Calculations on the loss of one O atom from adsorbed MoO$_{2}$Cl$_{2}$ to the Mo(110) surface, leaving MoOCl$_{2}$* and O*, at a chlorine precoverage of 5.3 atoms per nm² (1.12 nm² cell) with rev-vdW-DF2 (remark: this method missed its lab check on clean surfaces' barriers; the layer rearranges into a higher form than its reference, and a lower one may exist) yield a transition-state energy referenced to the vapor-phase reactant of -3.40 eV and a transition-state destabilisation relative to the clean surface, both energies referenced to the gas (positive = less stable) of 1.30 eV. With r²SCAN+rVV10//rev-vdW-DF2, we obtain for the loss of one H atom from adsorbed CH$_{3}$CH$_{2}$OH to the Ir(111) surface, leaving CH$_{3}$CH$_{2}$O* and H*, at a fluorine precoverage of 11.6 atoms per nm² (1.03 nm² cell) (remark: the same calculation in rev-vdW-DF2 missed its lab check on clean surfaces' barriers; any barrier to entering the layer is left out) a transition-state energy referenced to the vapor-phase reactant of -0.80 eV. Calculations on the reaction Ru(PhEt)(chd)* → Ru(cyclo[C(CHCH3)CHCHCHCHCH])(chd)* + H* on Ru(0001) precovered with 1.3 PhEt per nm² (1.59 nm² cell, PhEt: ethylbenzene, chd: 1,3-cyclohexadiene) with r²SCAN+rVV10//rev-vdW-DF2 (remark: the same calculation in rev-vdW-DF2 missed its lab check on clean surfaces' barriers; any barrier to entering the layer is left out) yield a transition-state energy referenced to the vapor-phase reactant of -1.28 eV. Calculations on the reaction AlI* → Al* + I* on Al/Ni-terminated NiAl(110) precovered with 3.2 I per nm² (0.94 nm² cell) with r²SCAN+rVV10//rev-vdW-DF2 (remark: the same calculation in rev-vdW-DF2 missed its lab check on clean surfaces' barriers; the barrier may be too high, as the path starts above the reactants' lowest state; any barrier to entering the layer is left out; an earlier saddle may be higher) yield a transition-state energy referenced to the vapor-phase reactant of -1.53 eV. With RPBE//rev-vdW-DF2, we obtain for the surface reaction AlH$_{2}$(CH$_{2}$CHCH$_{2}$)_ads → AlH(CH$_{2}$CHCH$_{2}$)_ads + H_ads on IrAl(110), Al/Ir termination (remark: the top lies below the separated reactants or products) a transition-state energy referenced to the vapor-phase reactant of -2.85 eV. With RPBE//rev-vdW-DF2, we obtain for the bond scission of adsorbed BCl$_{3}$ that gives BCl$_{2}$* and Cl* on copper (111) a transition-state energy referenced to the vapor-phase reactant of 0.95 eV. Calculations on scission of Si<sub>2</sub>Cl<sub>6</sub>* into SiCl<sub>2</sub>SiCl<sub>3</sub>* and Cl* on the (011) face of IrSi terminated by Si (axes b < a < c) with RPBE//rev-vdW-DF2 yield a transition-state energy referenced to the vapor-phase reactant of 1.51 eV. Calculations on Al(CH$_{3}$CH(CH$_{2}$)CH$_{3}$)2Cl* decomposition to Al(CH$_{3}$CH(CH$_{2}$)CH$_{3}$)Cl* and CH$_{3}$CH(CH$_{2}$)CH$_{3}$* on the Al-terminated (110) surface of Al$_{3}$Ta with optB88-vdW//rev-vdW-DF2 (remark: the same calculation in rev-vdW-DF2 missed its lab check; the top lies below the separated reactants or products) yield a transition-state energy referenced to the vapor-phase reactant of -1.66 eV.